We ran SevenNet-l3i5 (machine-learned potential) on BeCd₇S₇Se [R3m, rhombohedral] and found that its shear modulus (Hill average) is 14.38 GPa, its Young's modulus (Hill average) is 39.56 GPa, its elastic constant C11 is 71.49 GPa, its elastic constant C12 is 43.19 GPa, its elastic constant C13 is 38.81 GPa and its elastic constant C33 is 96.15 GPa.

When BaTiAs2O8 [C2/m] is calculated with r2SCAN, the volume is 14.8 Å³/atom.

When ScMnPt4 [F-43m] is calculated with LDA (remark: doubtful: it includes the strain energy of another functional's geometry), the formation energy is -0.40 eV/atom.

When Ag2AsPO6 [C2/m] is calculated with r2SCAN (remark: doubtful), the hole mass (harmonic mean over directions) is 5.032 m_e.